Calculated properties

Li2ZnSi (space group P63/mmc) by r2SCAN+D3(BJ) -> theoretical band-gap energy 0.00 eV
Ti₃Ru₄Al (space group I4/mmm) by PBEsol+DMFT -> theoretical band-gap energy 0.00 eV
Mn2Co4Ga2C, (101) film, about 8 Å thick (on the ordered crystal's own axes) by r2SCAN meta-GGA -> theoretical band-gap energy 0.00 eV
NiPS (space group Pca21), (010) surface, 11.0 Å film by HSE06 hybrid DFT -> theoretical band-gap energy 0.00 eV